Calculated properties

Task: estimate the r2SCAN meta-GGA result for the (001) surface of BeZnGe2As4 (I-4) (ending in half a plane of ZnGe over 2 As).
Answer: surface energy averaged over both terminations 1.00 J/m², unoccupied surface-state depth (Ec − Ess) 0.52 eV and mean direction-averaged surface stress (tensile positive) 1.5 N/m

Q: What does r2SCAN meta-GGA give for the (1 0 1) face of Ag₂CuPS₄ (I4̄) (top layer half a layer of Ag, then S)?
A: The surface energy averaged over both terminations is 0.30 J/m² and the mean direction-averaged surface stress (tensile positive) is -0.4 N/m.

Q: What does r2SCAN meta-GGA give for the (011̄2) face of Li₂O₁₁Ta₄ (R3̄c) (top layer half a layer of Li, then O)?
A: The surface energy averaged over both terminations is 1.00 J/m², the filled surface-state position with respect to the VB maximum is 0.39 eV and the mean direction-averaged surface stress (tensile positive) is 1.1 N/m.

Q: What does r2SCAN meta-GGA give for the (110) surface of Zr8O3N (C2/m) (ending in 2 O over 2 Zr and, on the other side, ending in 2 Zr over 2 Zr and ON)?
A: The surface energy averaged over both terminations is 1.89 J/m² and the mean direction-averaged surface stress (tensile positive) is 1.5 N/m.

Task: estimate the r2SCAN+rVV10 result for the (001) surface of La6Ge2Te3Se (C2/m) (ending in La over Te, La and Ge and, on the other side, ending in Se over La).
Answer: surface energy averaged over both terminations 1.05 J/m² and mean direction-averaged surface stress (tensile positive) 0.2 N/m

Q: What does r2SCAN meta-GGA give for the (1 1 0) face of O₂₀ScZr₉ (P1) (top layer 5 O, then 5 Zr and, on the other side, top layer 5 O, then ScZr₄)?
A: The surface energy averaged over both terminations is 1.14 J/m² and the mean direction-averaged surface stress (tensile positive) is 0.8 N/m.

Q: What does r2SCAN meta-GGA give for the (1 1 0) face of Ca₄Fe₉O₁₇ (C2) (top layer 2 O, then 2 Fe and, on the other side, top layer O, then Ca, FeO, Ca, O and O)?
A: The surface energy averaged over both terminations is 1.20 J/m² and the mean direction-averaged surface stress (tensile positive) is 0.9 N/m.

Q: What does r2SCAN meta-GGA give for the (1 1 0) face of Cu₉Fe₉S₁₆ (P4̄2m) (top layer Cu₂Fe₂S₄, then Cu₂Fe₂S₄ and Cu₃Fe₃S₄ and, on the other side, top layer Cu₂Fe₂S₄, then Cu₃Fe₃S₄)?
A: The surface energy averaged over both terminations is 0.58 J/m² and the mean direction-averaged surface stress (tensile positive) is 0.2 N/m.

Q: What does r2SCAN meta-GGA give for the (0001) face of AuSiY (P6₃/mmc) (top layer AuSi, then Y and, on the other side, top layer Y, then AuSi)?
A: The surface energy averaged over both terminations is 1.66 J/m² and the mean direction-averaged surface stress (tensile positive) is 0.7 N/m.

Q: What does r2SCAN meta-GGA give for the (1 1 0) face of A15 Mo₃Si (Pm3̄n) (top layer Si, then Mo and, on the other side, top layer Mo, then Mo and Mo)?
A: The surface energy averaged over both terminations is 2.88 J/m² and the mean direction-averaged surface stress (tensile positive) is 2.9 N/m.

Task: estimate the r2SCAN meta-GGA result for the (100) surface of Ti4P3 (I-43d) (ending in half a plane of Ti over P and, on the other side, ending in half a plane of Ti over 2 P).
Answer: surface energy averaged over both terminations 1.55 J/m² and mean direction-averaged surface stress (tensile positive) 1.1 N/m

Task: estimate the r2SCAN meta-GGA result for the (0 1 1) face of Au₃La₃Mg₂Sn (Amm2) (top layer La, then Au).
Answer: surface energy averaged over both terminations 1.03 J/m² and mean direction-averaged surface stress (tensile positive) 0.6 N/m

Q: What does r2SCAN meta-GGA give for the (100) surface of Mg(NO3)3 (Cc) (ending in O over N)?
A: The surface energy averaged over both terminations is 0.10 J/m² and the mean direction-averaged surface stress (tensile positive) is 0.2 N/m.

Q: What does r2SCAN meta-GGA give for the (100) surface of CeGa6 (P4/nbm) (ending in 2 Ga over 2 Ga and, on the other side, ending in CeGa2 over 2 Ga)?
A: The surface energy averaged over both terminations is 0.77 J/m² and the mean direction-averaged surface stress (tensile positive) is -0.3 N/m.

Task: estimate the r2SCAN meta-GGA result for the (112̄0) face of Pd₃Se₂ (R32) (top layer 2 Se, then 2 Pd and, on the other side, top layer Pd, then 2 Pd).
Answer: surface energy averaged over both terminations 0.77 J/m² and mean direction-averaged surface stress (tensile positive) 0.3 N/m

Q: What does r2SCAN meta-GGA give for the (1 0 1) face of Ru₂ScTa (P4/mmm) (top layer Sc, then Ru and, on the other side, top layer Ru, then Ta)?
A: The surface energy averaged over both terminations is 2.80 J/m² and the mean direction-averaged surface stress (tensile positive) is 1.9 N/m.

Task: estimate the r2SCAN meta-GGA result for the (0 0 1) face of ordered In₀.₁₂₅Ga₀.₈₇₅N (Cm) (top layer InGaN₂, then Ga₂N₂ and, on the other side, top layer Ga₂N, then N).
Answer: surface energy averaged over both terminations 1.72 J/m², filled surface-state position with respect to the VB maximum 0.16 eV, unoccupied surface-state depth (Ec − Ess) 0.27 eV and mean direction-averaged surface stress (tensile positive) -0.8 N/m

Q: What does r2SCAN meta-GGA give for the (001) surface of ZnFeSnO4 (Imma) (ending in Zn over 2 O and, on the other side, ending in Sn2O4 over Zn)?
A: The surface energy averaged over both terminations is 1.26 J/m² and the mean direction-averaged surface stress (tensile positive) is 0.5 N/m.

Task: estimate the r2SCAN+rVV10 result for the (1 0 1) face of Ag₂GaInSe₄ (I4̄) (top layer Ag, then Se and, on the other side, top layer Se, then Ga, Se and In).
Answer: surface energy averaged over both terminations 0.47 J/m² and mean direction-averaged surface stress (tensile positive) 0.2 N/m

Task: estimate the r2SCAN meta-GGA result for the (100) surface of YRu2Zn20 (Fd-3m) (ending in 4 Zn over Zn and, on the other side, ending in 2 Zn over YZn4).
Answer: surface energy averaged over both terminations 1.40 J/m² and mean direction-averaged surface stress (tensile positive) 0.9 N/m

Q: What does r2SCAN meta-GGA give for the (101) surface of Cr3PdN (P-4m2) (ending in half a plane of Cr over CrPdN)?
A: The surface energy averaged over both terminations is 2.20 J/m² and the mean direction-averaged surface stress (tensile positive) is 1.3 N/m.

Task: estimate the r2SCAN meta-GGA result for the (2 1 0) face of Cu₅La₅O₁₃ (P4/m) (top layer O, then LaCuO₂ and, on the other side, top layer CuO, then O and La₂CuO).
Answer: surface energy averaged over both terminations 1.08 J/m² and mean direction-averaged surface stress (tensile positive) 1.1 N/m

Task: estimate the r2SCAN meta-GGA result for the (1 1 1̄) face of ordered In₀.₂₅Ga₀.₇₅N (Cm) (top layer InGaN₂, then Ga₂N₂ and, on the other side, top layer Ga₂N₂, then InGaN₂).
Answer: surface energy averaged over both terminations 1.59 J/m² and mean direction-averaged surface stress (tensile positive) -0.8 N/m

Q: What does r2SCAN meta-GGA give for the (0001) surface of WFe2 (P63/mmc) (ending in W over Fe and, on the other side, ending in 3 Fe over W)?
A: The surface energy averaged over both terminations is 2.96 J/m² and the mean direction-averaged surface stress (tensile positive) is 2.7 N/m.

Task: estimate the r2SCAN meta-GGA result for the (1 0 0) face of NNi₈ (Fm3̄m) (top layer 4 Ni, then Ni₄N and, on the other side, top layer Ni₄N, then 4 Ni).
Answer: surface energy averaged over both terminations 2.04 J/m² and mean direction-averaged surface stress (tensile positive) 2.7 N/m

Task: estimate the r2SCAN meta-GGA result for the (1 0 0) face of AuCa₄Sn₃ (P4/mmm) (top layer half a layer of Ca, then AuSn₃).
Answer: surface energy averaged over both terminations 0.96 J/m² and mean direction-averaged surface stress (tensile positive) 0.0 N/m

Q: What does r2SCAN meta-GGA give for the (1 0 3) face of Ba₄Bi₃O₁₀ (I4/mmm) (top layer BiO, then O and, on the other side, top layer BiO, then O and O)?
A: The surface energy averaged over both terminations is 0.54 J/m² and the mean direction-averaged surface stress (tensile positive) is 1.1 N/m.

Task: estimate the r2SCAN meta-GGA result for the (101̄1) face of AlPb₃Zr₅ (P6₃/mcm) (top layer half a layer of Pb, then Zr and, on the other side, top layer half a layer of Pb, then Zr₂Al).
Answer: surface energy averaged over both terminations 1.61 J/m² and mean direction-averaged surface stress (tensile positive) 1.3 N/m

Task: estimate the r2SCAN+rVV10 result for the (0 0 1) face of ordered Ba₀.₅Ca₀.₅Sb₂ (Pm) (top layer Sb, then Sb and Ca and, on the other side, top layer Ba, then Sb).
Answer: surface energy averaged over both terminations 0.86 J/m² and mean direction-averaged surface stress (tensile positive) 0.2 N/m

Task: estimate the r2SCAN meta-GGA result for the (1 0 1) face of Al₈Mn₄Y (I4/mmm) (top layer YMn₂Al₂, then Al and, on the other side, top layer Al, then Al and Mn₂Al₂).
Answer: surface energy averaged over both terminations 1.64 J/m² and mean direction-averaged surface stress (tensile positive) 0.1 N/m

Task: estimate the r2SCAN meta-GGA result for the (110) surface of GdNi4P2 (P42/mnm) (ending in Gd2P2 over 2 Ni and, on the other side, ending in 2 Ni over 2 Ni and P).
Answer: surface energy averaged over both terminations 1.79 J/m² and mean direction-averaged surface stress (tensile positive) 1.6 N/m

Task: estimate the r2SCAN meta-GGA result for the (101̄0) face of Al₃Hf₂Ta₂ (P6/mmm) (top layer half a layer of Hf, then 2 Al and, on the other side, top layer half a layer of Hf, then Ta₂Al).
Answer: surface energy averaged over both terminations 2.26 J/m² and mean direction-averaged surface stress (tensile positive) 2.5 N/m